First-principles data

According to LC-ωPBE-D3(BJ)/SMD//B3LYP-D4, the cleavage of the Mo-N bond by aqueous F⁻ in the MoO2(OH)-NHMoO2OH cluster model of an oxidized Mo nitride surface (3 further explicit waters, etchant at 1 mol/L, a path on which the metal first binds the new group) (remark: this method missed its lab check; includes the metal's uptake of water; the metal may hold too few waters; forms with a further bridge, which can be much lower, were left out) has a Gibbs energy change ΔG for forming the prereaction complex from the separated reactants at 25 °C of -17.0 kJ/mol, a ΔG‡(TS1) vs. separated reactants (Mo–F formation + H transfer, 25 °C) of -14.9 kJ/mol, a Gibbs free energy of the intermediate (bond intact, new non-water ligand on the metal) relative to the separated reactants at 25 °C of -48.3 kJ/mol, a ΔG_TS2 relative to the free reactants (Mo-N breaking, T = 25 °C) of -24.3 kJ/mol and a Gibbs free energy change from the separated reactants to the product complex at 25 °C of -85.1 kJ/mol.